Computed values

Hf2Ti2SSe7 in P3m1, No. 156 (+2% biaxial strain in the (0001) plane) was studied in r2SCAN+D3(BJ), where its volume equals 23.9 Å³ per atom.
Within DFT (PBEsol), InGaPSb in Cc is found to have a volume of 26.6 Å³ per atom.